## initially bare wurtzite ZnO (10-10) (3.0 nm⁻² O → S), 1.34 nm² supercell
r²SCAN+rVV10 results
number of broken back bonds in the cell: 0.0

## HF adsorbed at 3.4 nm⁻² on fluorinated bixbyite In2O3(111) bearing 3.4 bridge-bonded F per nm², 1.78 nm² supercell
r²SCAN+rVV10 results
remark: a rebuilt layer, which a real surface needn't reach
number of broken back bonds in the cell: 6

## a rearranged form of amorphous InGaZnO4 with OH, after replacing 3.4 OH per nm² by F, 1.16 nm² cell
r²SCAN+rVV10 results
remark: one patch of a glass that a learned potential made
number of broken back bonds in the cell: 0.0

## rearranged F-containing amorphous HfO2 after adsorption of 1.7 HF/nm², 1.20 nm² supercell
r²SCAN+rVV10 results
remark: a rebuilt layer, which a real surface needn't reach; one patch of a glass that a learned potential made
number of broken back bonds in the cell: 9

## Cl-adsorbed Cu(110) (θ = 5.6 Cl/nm², initially adsorbate-free surface), 0.72 nm² supercell
r²SCAN+rVV10 results
number of broken back bonds in the cell: 0.0

## Si(110) with one H on every top Si atom after H→Cl exchange of 7.2 per nm², 1.25 nm² supercell
r²SCAN+rVV10 results
number of broken back bonds in the cell: 0.0

## monolayer MoS2 with 2.9 S per nm² replaced by O, 1.40 nm² supercell
r²SCAN+rVV10 results
number of broken back bonds in the cell: 0.0

## H-adsorbed Al(111) (θ = 14.5 H/nm², initially adsorbate-free surface), 0.83 nm² supercell
r²SCAN+rVV10 results
remark: a rebuilt layer, which a real surface needn't reach
number of broken back bonds in the cell: 15

## rearranged form of fluorinated rutile TiO2(110), with terminal F and bridging F, after replacing 1.7 O per nm² by 2 F each, 1.15 nm² supercell
r²SCAN+rVV10 results
remark: a rebuilt layer, which a real surface needn't reach; sensitive to the slab's thickness
number of broken back bonds in the cell: 1

## Si0.5Ge0.5(100)-(2×1), one H per dimer atom, with 3.3 H per nm² then replaced by I, 1.23 nm² supercell
r²SCAN+rVV10 results
remark: one random arrangement of the alloy
number of broken back bonds in the cell: 0.0

## H-adsorbed Ru(0001) (θ = 15.9 H/nm², initially adsorbate-free surface), 0.76 nm² supercell
r²SCAN+rVV10 results
number of broken back bonds in the cell: 0.0

## initially bare MgO(100), after replacing 5.7 O per nm² by 2 F each, 1.41 nm² cell
r²SCAN+rVV10 results
remark: a rebuilt layer, which a real surface needn't reach
number of broken back bonds in the cell: 4

## fluorinated alpha-Al2O3(0001) with 15.3 bridging F/nm², following adsorption of 2.9 HF/nm², 1.37 nm² supercell
r²SCAN+rVV10 results
remark: a rebuilt layer, which a real surface needn't reach
number of broken back bonds in the cell: 5

## Cl-adsorbed Ag(111) (θ = 3.5 Cl/nm², initially adsorbate-free surface), 0.86 nm² supercell
r²SCAN+rVV10 results
number of broken back bonds in the cell: 0.0

## H adsorbed on clean RuAl(110), coverage 8.0 nm⁻², 1.00 nm² supercell
r²SCAN+rVV10 results
remark: r2SCAN+rVV10's magnetism here may be an artefact
number of broken back bonds in the cell: 0.0

## OH-terminated amorphous SiO2 (restructured, HF uptake of 1.4 molecules nm⁻²), 1.45 nm² supercell
r²SCAN+rVV10 results
remark: a rebuilt layer, which a real surface needn't reach; one patch of a glass that a learned potential made
number of broken back bonds in the cell: 1

## β-Si3N4(0001) with 6.0 NH2 and 6.0 NH per nm², after adsorbing 1.3 HCl per nm², 1.50 nm² cell
r²SCAN+rVV10 results
number of broken back bonds in the cell: 0.0

## AlN(10-10), with one OH on each top Al and one H on each top N, after replacing 4.3 OH per nm² by Cl, 0.93 nm² supercell
r²SCAN+rVV10 results
remark: the starting surface has a lower form
number of broken back bonds in the cell: 0.0

## GaN(0001), with OH on three in four of the top Ga atoms and H2O on the rest, after adsorbing 7.6 HF per nm², 1.05 nm² cell
r²SCAN+rVV10 results
remark: a rebuilt layer, which a real surface needn't reach; the polar slab has an unscreened field; the starting surface has a lower form
number of broken back bonds in the cell: 3

## initially bare monoclinic ZrO2(-111), after adsorbing 6.8 HF per nm², 1.33 nm² cell
r²SCAN+rVV10 results
remark: a rebuilt layer, which a real surface needn't reach
number of broken back bonds in the cell: 6

## Ir(111), with a quarter layer of O in fcc hollows (2×2), after adsorbing 3.9 Cl per nm², 1.02 nm² supercell
r²SCAN+rVV10 results
number of broken back bonds in the cell: 0.0

## F-adsorbed Mo(100) (θ = 2.5 F/nm², initially adsorbate-free surface), 0.79 nm² supercell
r²SCAN+rVV10 results
remark: a rebuilt layer, which a real surface needn't reach; r2SCAN+rVV10's magnetism here may be an artefact
number of broken back bonds in the cell: 3

## H-adsorbed W(110) (θ = 7.1 H/nm², initially adsorbate-free surface), 0.85 nm² supercell
r²SCAN+rVV10 results
number of broken back bonds in the cell: 0.0

## TiN(111), with a full layer of O in the places of the next N, after adsorbing 19.4 F per nm², 0.93 nm² supercell
r²SCAN+rVV10 results
remark: a rebuilt layer, which a real surface needn't reach
number of broken back bonds in the cell: 36

## a rearranged form of fluorinated β-Ga2O3(010), with terminal F and bridging F, after replacing 2.2 O per nm² by 2 F each, 1.37 nm² cell
r²SCAN+rVV10 results
remark: a rebuilt layer, which a real surface needn't reach
number of broken back bonds in the cell: 2

## F-covered cubic TaN(100) at a coverage of 1.3 F atoms/nm², starting from the clean surface, 0.77 nm² supercell
r²SCAN+rVV10 results
remark: the starting surface has a lower form
number of broken back bonds in the cell: 0.0

## hydroxylated rutile SnO2(110), with 4.7 terminal OH and 4.7 bridging OH per nm², after replacing 4.7 OH per nm² by Cl, 1.29 nm² supercell
r²SCAN+rVV10 results
remark: sensitive to the slab's thickness
number of broken back bonds in the cell: 0.0

## reconstructed hydroxylated hexagonal La2O3(0001) (OH-terminated) with 2.5 OH/nm² replaced by F, 1.20 nm² supercell
r²SCAN+rVV10 results
number of broken back bonds in the cell: 0.0